Computed values

| Formula | Space group | Case | Theory | HSE06 refractive index at 248 nm | Δn at 248 nm (HSE06 bands) |
|---|---|---|---|---|---|
| CuGe3SbSe5 | P3m1 | wavelength: 248 | HSE | 1.08 | 0.059 |